compound  symmetry  system  method  density of states within about 0.2 eV of the Fermi level [states/eV per atom]  energy relative to the unstrained cell [meV/atom]  uniaxial stress, positive in tension [GPa]
Pt2Se3Te  P3m1, #156  -2% [1-100] uniaxial strain  optB88-vdW  0.283  2.939  -2.032